With MACE-MPA-0 (machine-learned potential), we obtain for V2GaC (space group P63/mmc, #194) a bulk modulus of 176 GPa.
With DFT (r2SCAN), we obtain for Sc5HfAu4 (space group P4/mmm, #123) a bulk modulus of 104 GPa.
With MACE-MPA-0+D3(BJ) (machine-learned potential), we obtain for SrPb3Ti4O12 (space group Amm2) a bulk modulus of 107 GPa.
With r²SCAN+rVV10, we obtain for Ca2CrO3I (space group P4/nmm, #129) a bulk modulus of 56 GPa.
With PET-MAD-S 1.6 (machine-learned potential), we obtain for ordered Sc0.5In0.5N (space group R-3m, #166) a bulk modulus of 194 GPa.
Calculations on Ta2Ga (space group I4/mmm, #139) (in the Ta2Cd lattice) with SOGGA yield a bulk modulus of 112 GPa.
Calculations on FeCoNi2 (space group Pmmm, #47) with SevenNet-l3i5 (machine-learned potential) yield a bulk modulus of 194 GPa.
With DFT (r2SCAN), we obtain for Ga4BP5 (space group I-4m2, #119) a bulk modulus of 98 GPa.
Calculations on ScWB2 (space group Amm2, #38) with PET-OMat-S (machine-learned potential) yield a bulk modulus of 200 GPa.
With DFT (PBEsol), we obtain for Mg7Tl (space group P-6m2, #187) a bulk modulus of 38 GPa.
Calculations on IrCo2Ni2 (space group C2/m) with PET-OMat-S (machine-learned potential) yield a bulk modulus of 184 GPa.
With MACE-MPA-0 (machine-learned potential), we obtain for SrVB4 (space group P6/mmm, #191) a bulk modulus of 201 GPa.
With DFT (PBEsol), we obtain for CoNi2Si3 (space group P4/mmm, #123) a bulk modulus of 205 GPa.
With PET-MAD-S 1.6 (machine-learned potential), we obtain for VMoSiC3 (space group P3m1, #156) a bulk modulus of 212 GPa.
With MACE-MPA-0 (machine-learned potential), we obtain for ordered Mg0.4Hg0.6Se0.8Te0.2 (space group Imm2, #44) a bulk modulus of 38 GPa.
Calculations on Cd3STe2 (space group Imm2) (on the lattice of Hg3STe2) with DFT (PBEsol) yield a bulk modulus of 43 GPa.